DFT results

DFT-PBEsol gives Co at the Σ9 (114)[1-10] symmetric tilt grain boundary in bcc W (1.17 solute atoms per nm²) (remark: the same calculation in r2SCAN missed its lab check) a lowest segregation energy E_seg,min with respect to the most stable solute site in bulk W (negative if bound) of -1.68 eV.